r²SCAN run on Ge-substituted AlAs (F-43m, 3.12% Ge occupancy on the Al site, 6.8×10²⁰ cm⁻³), periodically repeated neutral dopants, lattice constants fixed at the undoped r2SCAN values, no SOC (remark: not checked against measurements) finished: CB velocity ratio (doped/undoped, corrected for zone folding, at the EF expected for 1 e⁻ per dopant) = 0.97, conduction-band spectral weight after unfolding, at the energy one electron per impurity atom would reach = 83 %, projection of the conduction band onto Ge atoms at the Fermi energy for one electron per dopant atom = 8.8 %, projected weight of the undoped conduction band on the atom to be replaced, at the level one electron per dopant would reach = 1.8 %
r²SCAN run on Ca-substituted GaSb (F-43m, 3.12% Ca occupancy on the Ga site, 5.5×10²⁰ cm⁻³), periodic array of neutral dopants, undoped r2SCAN+rVV10 lattice, site symmetry 3m, no SOC (remark: not checked against measurements; another form is close in energy, and other methods may prefer it) finished: ratio of doped to pristine band group velocity at the Fermi level, with supercell folding corrected for = 0.91, Bloch spectral weight of the unfolded band at the Fermi level EF = 78 %, projection of the band onto Ca atoms at the Fermi surface = 1.0 %, pre-doping band weight on the replaced atom at EF = 0.7 %
LAK on r2SCAN geometries run on antimony-doped Ga2O3 in the α (R-3c) phase (Sb on 3.12% of Ga sites, 1.3×10²¹ Sb atoms per cm³), periodically repeated neutral dopants, lattice constants fixed at the undoped r2SCAN values, no SOC (remark: not checked against measurements) finished: CB velocity ratio (doped/undoped, corrected for zone folding, at the EF expected for 1 e⁻ per dopant) = 0.94, conduction-band spectral weight after unfolding, at the energy one electron per impurity atom would reach = 86 %, projection of the conduction band onto Sb atoms at the Fermi energy for one electron per dopant atom = 2.4 %, projected weight of the undoped conduction band on the atom to be replaced, at the level one electron per dopant would reach = 1.7 %
LAK on r2SCAN geometries run on P63mc GaN containing 1.2×10²¹ cm⁻³ of Ti_Ga substitutional defects (2.78% of Ga sites), neutral dopants repeated periodically, r2SCAN lattice constants of the undoped host, site symmetry m (Cs), SOC neglected (remark: not checked against measurements; another form is close in energy, and other methods may prefer it; dopant states pin the Fermi level, so the carrier count is an estimate) finished: CB velocity ratio (doped/undoped, corrected for zone folding, at the EF expected for 1 e⁻ per dopant) = 0.95, conduction-band spectral weight after unfolding, at the energy one electron per impurity atom would reach = 90 %, projection of the conduction band onto Ti atoms at the Fermi energy for one electron per dopant atom = 6.8 %, projected weight of the undoped conduction band on the atom to be replaced, at the level one electron per dopant would reach = 1.0 %
HSE06 on r2SCAN+rVV10 geometries run on 2H-stacked MoS2 (P63/mmc) in which oxygen substitutes for 2.08% of the sulfur atoms (impurity density 7.7×10²⁰ cm⁻³), layered crystal in bulk form, neutral dopant superlattice, r2SCAN+rVV10 cell parameters of the undoped host, SOC excluded (remark: not checked against measurements) finished: CB velocity ratio (doped/undoped, corrected for zone folding, at the EF expected for 1 e⁻ per dopant) = 0.95, conduction-band spectral weight after unfolding, at the energy one electron per impurity atom would reach = 92 %, projection of the conduction band onto O atoms at the Fermi energy for one electron per dopant atom = 0.8 %, projected weight of the undoped conduction band on the atom to be replaced, at the level one electron per dopant would reach = 0.6 %
r²SCAN run on rutile GeO2 (P42/mnm) with Sn on 6.25% of the Ge sites (2.2×10²¹ cm⁻³), periodic array of neutral dopants, at the undoped r2SCAN lattice, no spin-orbit coupling (remark: not checked against measurements) finished: CB velocity ratio (doped/undoped, corrected for zone folding, at the EF expected for 1 e⁻ per dopant) = 1, conduction-band spectral weight after unfolding, at the energy one electron per impurity atom would reach = 98 %, projection of the conduction band onto Sn atoms at the Fermi energy for one electron per dopant atom = 2.2 %, projected weight of the undoped conduction band on the atom to be replaced, at the level one electron per dopant would reach = 3.3 %
r²SCAN run on In2O3 in the Ia-3 structure with 1.56% substitution of In by Ge (4.8×10²⁰ cm⁻³), dopants: neutral and periodic, site neighbors: 6 O, lattice: undoped r2SCAN, site symmetry: -3, SOC: off (remark: not checked against measurements; another form is close in energy, and other methods may prefer it) finished: ratio of doped to pristine band group velocity at the Fermi level, with supercell folding corrected for = 1, Bloch spectral weight of the unfolded band at the Fermi level EF = 98 %, projection of the band onto Ge atoms at the Fermi surface = 1.2 %, pre-doping band weight on the replaced atom at EF = 0.9 %
r²SCAN run on P-4m2 phase of GaAlAs2 with sulfur substituted for 1.56% of its arsenic atoms (3.4×10²⁰ dopants per cm³), long-range-ordered alloy, regularly spaced neutral dopants, constrained to the pristine r2SCAN cell, no SO coupling (remark: not checked against measurements) finished: ratio of doped to pristine band group velocity at the Fermi level, with supercell folding corrected for = 0.99, Bloch spectral weight of the unfolded band at the Fermi level EF = 81 %, projection of the band onto S atoms at the Fermi surface = 3.8 %, pre-doping band weight on the replaced atom at EF = 0.6 %
LAK on r2SCAN geometries run on Ge-substituted AlAs (F-43m, 3.12% Ge occupancy on the As site, 6.8×10²⁰ cm⁻³), periodically repeated neutral dopants, lattice constants fixed at the undoped r2SCAN values, no SOC (remark: not checked against measurements; the mass is rough, as the band is strongly mixed) finished: ratio of doped to pristine band group velocity at the Fermi level, with supercell folding corrected for = 1
LAK on r2SCAN geometries run on silicon-doped Ga2O3 in the α (R-3c) phase (Si on 6.25% of Ga sites, 2.6×10²¹ Si atoms per cm³), periodically repeated neutral dopants, lattice constants fixed at the undoped r2SCAN values, no SOC (remark: not checked against measurements) finished: ratio of doped to pristine band group velocity at the Fermi level, with supercell folding corrected for = 0.97, Bloch spectral weight of the unfolded band at the Fermi level EF = 96 %, projection of the band onto Si atoms at the Fermi surface = 1.3 %, pre-doping band weight on the replaced atom at EF = 3.3 %
LAK on r2SCAN geometries run on 3C-SiC crystal (F-43m) with 3.0×10²¹ selenium atoms per cubic centimeter incorporated on 6.25% of its carbon sites, periodically repeated neutral dopants, lattice constants fixed at the undoped r2SCAN values, no SOC (remark: not checked against measurements) finished: ratio of doped to pristine band group velocity at the Fermi level, with supercell folding corrected for = 1.04, Bloch spectral weight of the unfolded band at the Fermi level EF = 71 %, projection of the band onto Se atoms at the Fermi surface = 5.3 %, pre-doping band weight on the replaced atom at EF = 1.3 %
LAK on r2SCAN geometries run on C-substituted GaP (F-43m, 3.12% C occupancy on the P site, 7.7×10²⁰ cm⁻³), periodically repeated neutral dopants, lattice constants fixed at the undoped r2SCAN values, no SOC (remark: not checked against measurements) finished: ratio of doped to pristine band group velocity at the Fermi level, with supercell folding corrected for = 0.98, Bloch spectral weight of the unfolded band at the Fermi level EF = 98 %, projection of the band onto C atoms at the Fermi surface = 2.3 %, pre-doping band weight on the replaced atom at EF = 2.3 %
TASK on r2SCAN geometries run on P63mc GaN containing 2.7×10²¹ cm⁻³ of Zr_Ga substitutional defects (6.25% of Ga sites), periodically repeated neutral dopants, lattice constants fixed at the undoped r2SCAN values, no SOC (remark: not checked against measurements; the mass is rough, as the band is strongly mixed; dopant states pin the Fermi level, so the carrier count is an estimate) finished: band velocity relative to the undoped band's (corrected for the array's band folding, conduction band, at the level that 0.5 electrons per dopant would reach) = 0.96
TASK on r2SCAN geometries run on Zn2SnO4 (P4122) with W on 6.25% of the Zn sites (1.5×10²¹ cm⁻³), periodic array of neutral dopants, site beside 6 O, at the undoped r2SCAN lattice, site symmetry 2, no spin-orbit coupling (remark: not checked against measurements) finished: ratio of doped to pristine band group velocity at the Fermi level, with supercell folding corrected for = 0.97, Bloch spectral weight of the unfolded band at the Fermi level EF = 97 %, projection of the band onto W atoms at the Fermi surface = 2.3 %, pre-doping band weight on the replaced atom at EF = 0.9 %
HSE06 on r2SCAN geometries run on I-doped ZnTe (F-43m, 6.25% of Te sites substituted, 1.1×10²¹ cm⁻³), regular array of uncharged dopant atoms, r2SCAN+rVV10-optimized cell of the undoped host, spin-orbit effects omitted (remark: not checked against measurements) finished: ratio of doped to pristine band group velocity at the Fermi level, with supercell folding corrected for = 0.97, Bloch spectral weight of the unfolded band at the Fermi level EF = 95 %, projection of the band onto I atoms at the Fermi surface = 3.9 %, pre-doping band weight on the replaced atom at EF = 2.8 %
TASK on r2SCAN geometries run on F-doped MgZnO2 (Pmc2₁) with 1.56% of the O sites replaced by F (6.6×10²⁰ cm⁻³), ordered alloy, periodic array of neutral dopants, site beside 2 Mg and 2 Zn, at the undoped r2SCAN lattice, site symmetry m, no spin-orbit coupling (remark: not checked against measurements; another form is close in energy, and other methods may prefer it) finished: ratio of doped to pristine band group velocity at the Fermi level, with supercell folding corrected for = 0.99, Bloch spectral weight of the unfolded band at the Fermi level EF = 98 %, projection of the band onto F atoms at the Fermi surface = 0.8 %, pre-doping band weight on the replaced atom at EF = 1.0 %